## NiCuSn2 (P21/m)
PET-OMat-S (machine-learned potential) results
formation energy: -0.08 eV/atom